DFT results

At the r2SCAN meta-GGA level, La4IrIn2 [C2/m] (remark: metallic, and in good metals electrons carry most of the heat) shows a bulk/shear modulus ratio of 3.11, a longitudinal elastic wave velocity (v_l) of 3.00 km s⁻¹, a transverse elastic wave velocity v_t of 1.42 km s⁻¹, a Debye velocity of 1.60 km s⁻¹, a Debye temperature (Θ_D) of 151 K and a glass limit of κ_lat of 0.32 W m⁻¹ K⁻¹.
According to r2SCAN meta-GGA, Y5In4Ga [P4/mmm] (remark: metallic, and in good metals electrons carry most of the heat) has a bulk/shear modulus ratio of 2.38, a longitudinal elastic wave velocity (v_l) of 3.94 km s⁻¹, a transverse elastic wave velocity v_t of 2.05 km s⁻¹, a Debye velocity of 2.29 km s⁻¹, a Debye temperature (Θ_D) of 231 K and a glass limit of κ_lat of 0.51 W m⁻¹ K⁻¹.
At the r2SCAN+rVV10 level, C4H7N5O [P-1] shows a bulk/shear modulus ratio of 2.07, a longitudinal elastic wave velocity (v_l) of 4.51 km s⁻¹, a transverse elastic wave velocity v_t of 2.44 km s⁻¹, a Debye velocity of 2.72 km s⁻¹, a Debye temperature (Θ_D) of 400 K and a glass limit of κ_lat of 1.3 W m⁻¹ K⁻¹.
At the r2SCAN meta-GGA level, ZnInGa2 [P4/mmm] (remark: metallic, and in good metals electrons carry most of the heat) shows a bulk/shear modulus ratio of 10.2, a longitudinal elastic wave velocity (v_l) of 2.97 km s⁻¹, a transverse elastic wave velocity v_t of 0.88 km s⁻¹, a Debye velocity of 1.00 km s⁻¹, a Debye temperature (Θ_D) of 111 K and a glass limit of κ_lat of 0.37 W m⁻¹ K⁻¹.
According to r2SCAN meta-GGA, Y2CuZnAs2O2 [P-4m2] (remark: metallic, and in good metals electrons carry most of the heat) has a bulk/shear modulus ratio of 2.10, a longitudinal elastic wave velocity (v_l) of 4.82 km s⁻¹, a transverse elastic wave velocity v_t of 2.60 km s⁻¹, a Debye velocity of 2.91 km s⁻¹, a Debye temperature (Θ_D) of 338 K and a glass limit of κ_lat of 0.85 W m⁻¹ K⁻¹.
According to r2SCAN meta-GGA, Ca2PdSi3 [Fmmm] (remark: metallic, and in good metals electrons carry most of the heat) has a bulk/shear modulus ratio of 1.62, a longitudinal elastic wave velocity (v_l) of 6.17 km s⁻¹, a transverse elastic wave velocity v_t of 3.59 km s⁻¹, a Debye velocity of 3.98 km s⁻¹, a Debye temperature (Θ_D) of 431 K and a glass limit of κ_lat of 0.98 W m⁻¹ K⁻¹.
According to r2SCAN+rVV10, ScTeSe4 [C2/m] (remark: metallic, and in good metals electrons carry most of the heat) has a bulk/shear modulus ratio of 2.57, a longitudinal elastic wave velocity (v_l) of 3.24 km s⁻¹, a transverse elastic wave velocity v_t of 1.64 km s⁻¹, a Debye velocity of 1.84 km s⁻¹, a Debye temperature (Θ_D) of 185 K and a glass limit of κ_lat of 0.41 W m⁻¹ K⁻¹.
At the r2SCAN meta-GGA level, LaScCu2 [P4/mmm] (remark: metallic, and in good metals electrons carry most of the heat) shows a bulk/shear modulus ratio of 2.55, a longitudinal elastic wave velocity (v_l) of 4.12 km s⁻¹, a transverse elastic wave velocity v_t of 2.09 km s⁻¹, a Debye velocity of 2.34 km s⁻¹, a Debye temperature (Θ_D) of 256 K and a glass limit of κ_lat of 0.62 W m⁻¹ K⁻¹.
At the r2SCAN meta-GGA level, BaTa4O6 [P4/mmm] (remark: metallic, and in good metals electrons carry most of the heat) shows a bulk/shear modulus ratio of 1.63, a longitudinal elastic wave velocity (v_l) of 6.01 km s⁻¹, a transverse elastic wave velocity v_t of 3.49 km s⁻¹, a Debye velocity of 3.87 km s⁻¹, a Debye temperature (Θ_D) of 490 K and a glass limit of κ_lat of 1.3 W m⁻¹ K⁻¹.
At the r2SCAN meta-GGA level, La4MgPd [F-43m] (remark: metallic, and in good metals electrons carry most of the heat) shows a bulk/shear modulus ratio of 2.34, a longitudinal elastic wave velocity (v_l) of 3.26 km s⁻¹, a transverse elastic wave velocity v_t of 1.70 km s⁻¹, a Debye velocity of 1.90 km s⁻¹, a Debye temperature (Θ_D) of 178 K and a glass limit of κ_lat of 0.37 W m⁻¹ K⁻¹.
According to r2SCAN+U, Sr2MnO3Cl [P4/nmm] has a bulk/shear modulus ratio of 1.53, a longitudinal elastic wave velocity (v_l) of 5.18 km s⁻¹, a transverse elastic wave velocity v_t of 3.07 km s⁻¹, a Debye velocity of 3.40 km s⁻¹, a Debye temperature (Θ_D) of 403 K and a glass limit of κ_lat of 1.0 W m⁻¹ K⁻¹.
According to r2SCAN meta-GGA, NaP4N7 [C2/c] has a bulk/shear modulus ratio of 1.38, a longitudinal elastic wave velocity (v_l) of 8.59 km s⁻¹, a transverse elastic wave velocity v_t of 5.22 km s⁻¹, a Debye velocity of 5.76 km s⁻¹, a Debye temperature (Θ_D) of 772 K and a glass limit of κ_lat of 2.1 W m⁻¹ K⁻¹.